Computed values

compound; symmetry; case; theory; remark; result
rhombohedral InGaCuO₄; R3m, rhombohedral; +2% uniaxial deformation along [0001], cell otherwise fixed; SevenNet-l3i5 (machine-learned potential); -; "energy relative to the unstrained cell 2.257 meV/atom; uniaxial stress, positive in tension 2.953 GPa"
orthorhombic NiAuSn₈; C222, orthorhombic; under biaxial strain of -1% in the (001) plane; SevenNet-l3i5 (machine-learned potential); -; "energy relative to the unstrained cell 0.870 meV/atom; mean in-plane stress, positive in tension -0.585 GPa"
tetragonal Pb₂TeS; P4/mmm, tetragonal; applied [110]–[001] shear of +1.8%; PET-OMAD-S (machine-learned potential); -; "energy relative to the unstrained cell 0.298 meV/atom; shear stress 0.178 GPa"
MoW₃Se₆Te₂; -; sheet, -1% in-plane uniaxial strain perpendicular to the shortest lattice vector; PBEsol; -; "energy relative to the unstrained cell 1.329 meV/atom; uniaxial stress, positive in tension -1.188 N/m"
Cu3Al; P4/mmm; -4.5% uniaxial strain along [001]; PBEsol; doubtful; energy relative to the unstrained cell 1.507 meV/atom
hcp Y; P6₃/mmc, hexagonal; +1.5% uniaxial deformation along [112̄0], cell otherwise fixed; PET-OMat-S (machine-learned potential); -; "energy relative to the unstrained cell 1.363 meV/atom; uniaxial stress, positive in tension 0.871 GPa"
Pb4Sb2S5Te2; R-3m; -2.4% uniaxial strain along [1-100]; rev-vdW-DF2; -; "energy relative to the unstrained cell 3.106 meV/atom; uniaxial stress, positive in tension -1.459 GPa"
monoclinic ScAl₂N₃; Cm, monoclinic; +1.2% uniaxial strain parallel to [100]; SevenNet-0 (machine-learned potential); -; "energy relative to the unstrained cell 0.960 meV/atom; uniaxial stress, positive in tension 2.160 GPa"
HfS₂; -; sheet, both in-plane lattice constants changed by +3%; PBEsol; -; "energy relative to the unstrained cell 20.14 meV/atom; mean in-plane stress, positive in tension 2.710 N/m"
orthorhombic GaAlB₂N₄; Amm2, orthorhombic; -1% uniaxial strain parallel to [100]; SevenNet-l3i5+D3(BJ) (machine-learned potential); -; "energy relative to the unstrained cell 1.190 meV/atom; uniaxial stress, positive in tension -4.698 GPa"
monoclinic Sn₂Ge₃SiN₈; Cm, monoclinic; under biaxial strain of +1% in the (001) plane; PET-OMAD-S (machine-learned potential); -; "energy relative to the unstrained cell 3.233 meV/atom; mean in-plane stress, positive in tension 4.615 GPa"
La2ScLuO6; Pm; -1% uniaxial strain along [001]; CHGNet 0.3.0 (machine-learned potential); -; "energy relative to the unstrained cell 0.400 meV/atom; uniaxial stress, positive in tension -0.906 GPa"
hexagonal NaScF₄; P6̄, hexagonal; under biaxial strain of +2% in the (112̄0) plane; PBEsol; -; "energy relative to the unstrained cell 3.759 meV/atom; mean in-plane stress, positive in tension 2.864 GPa"
RbKCu2O4; Amm2; -1.6% biaxial strain in the (001) plane; MACE-MPA-0+D3(BJ) (machine-learned potential); doubtful: it relaxed to a cell whose proportions differ from the given one's by over 8%; "energy relative to the unstrained cell 2.737 meV/atom; mean in-plane stress, positive in tension -1.544 GPa"
tetragonal FePt₂Ni; P4/mmm, tetragonal; +1% uniaxial strain parallel to [001]; EAM (force field); -; "energy relative to the unstrained cell 0.242 meV/atom; uniaxial stress, positive in tension 0.630 GPa"
monoclinic GaAlNP; Cm, monoclinic; under biaxial strain of -2% in the (010) plane; PET-MAD-S 1.6 (machine-learned potential); -; "energy relative to the unstrained cell 9.176 meV/atom; mean in-plane stress, positive in tension -4.959 GPa"
HfTaSe2Te2; -; sheet, +1% uniaxial strain along a shortest lattice vector; SevenNet-0 (machine-learned potential); -; "energy relative to the unstrained cell 0.355 meV/atom; uniaxial stress, positive in tension 0.284 N/m"
trigonal YLuO₃; P3m1, trigonal; +1.6% uniaxial strain parallel to [0001]; MACE-MPA-0 (machine-learned potential); -; "energy relative to the unstrained cell 1.469 meV/atom; uniaxial stress, positive in tension 2.229 GPa"
orthorhombic ScTaO₄; Cmc2₁, orthorhombic; under biaxial strain of +3% in the (001) plane, other dimensions fixed; PBEsol; -; "energy relative to the unstrained cell 22.30 meV/atom; mean in-plane stress, positive in tension 9.671 GPa"
Pb2GeSiO8; Cmm2; +1.5% biaxial strain in the (010) plane; PBEsol; -; "energy relative to the unstrained cell 7.312 meV/atom; mean in-plane stress, positive in tension 6.756 GPa"
lead-tin yellow type I (Pb₂SnO₄); P4₂/mbc, tetragonal; under biaxial strain of -2.4% in the (100) plane; PBE; -; "energy relative to the unstrained cell 4.633 meV/atom; mean in-plane stress, positive in tension -1.609 GPa"
h-WO₃; P6/mmm, hexagonal; applied [112̄0]–[11̄00] shear of +3%; PET-OMat-S (machine-learned potential); -; "energy relative to the unstrained cell 6.097 meV/atom; shear stress 4.142 GPa"
CdHgSTe; Pmm2; -0.5% biaxial strain in the (001) plane; PBE; -; "energy relative to the unstrained cell 0.248 meV/atom; mean in-plane stress, positive in tension -0.205 GPa"
monoclinic Sn₉Si₇; Cm, monoclinic; under biaxial strain of +1.2% in the (001) plane; LDA; -; "energy relative to the unstrained cell 2.463 meV/atom; mean in-plane stress, positive in tension 1.211 GPa"
rhombohedral In₂GaAl₂P₅; R3m, rhombohedral; +3.6% uniaxial deformation along [11̄00], cell otherwise fixed; r²SCAN; -; "energy relative to the unstrained cell 12.59 meV/atom; uniaxial stress, positive in tension 4.856 GPa"
monoclinic Mg₆SnZnSe₈; C2/m, monoclinic; under biaxial strain of -1% in the (001) plane; MACE-MPA-0 (machine-learned potential); -; "energy relative to the unstrained cell 1.584 meV/atom; mean in-plane stress, positive in tension -1.189 GPa"
hexagonal Mg₂Ni; -; under biaxial strain of -1% in the (112̄0) plane; EAM (force field); doubtful: it relaxed to a cell whose proportions differ from the given one's by over 8%; "energy relative to the unstrained cell 0.930 meV/atom; mean in-plane stress, positive in tension -0.794 GPa"
HfW2MoN4; P3m1; +3% shear strain between [1-100] and [11-20]; PET-MAD-S 1.6 (machine-learned potential); -; "energy relative to the unstrained cell 3.969 meV/atom; shear stress 4.214 GPa"
orthorhombic TaWMo; Fmm2, orthorhombic; under biaxial strain of -1.6% in the (001) plane; EAM (force field); -; "energy relative to the unstrained cell 11.98 meV/atom; mean in-plane stress, positive in tension -7.543 GPa"
orthorhombic CaMnSnO₄; Imma, orthorhombic; +3% uniaxial deformation along [100], cell otherwise fixed; MACE-MPA-0 (machine-learned potential); -; "energy relative to the unstrained cell 7.394 meV/atom; uniaxial stress, positive in tension 5.476 GPa"
trigonal Hf₃S₃Te₂Se; P31m, trigonal; -2% uniaxial strain parallel to [112̄0]; PBE+D3(BJ); -; "energy relative to the unstrained cell 3.082 meV/atom; uniaxial stress, positive in tension -1.947 GPa"
trigonal InGa₄AlN₆; P3m1, trigonal; -2% uniaxial strain parallel to [0001]; GFN1-xTB (tight binding); -; "energy relative to the unstrained cell 2.803 meV/atom; uniaxial stress, positive in tension -3.343 GPa"